Computed values

Compound, Symmetry, Functional, Remark, E_form [eV atom⁻¹]
BaAu2O2, I41/amd, DFT-LDA, -, -1.24
Sc2AgGa, P4/mmm, r2SCAN+rVV10, doubtful: it includes the strain energy of another functional's geometry, -0.50
Pb3Sr2BaSe6, C2/m, r²SCAN, -, -1.51
NiCo3Rh2, C2/m, GGA-PBEsol, -, 0.06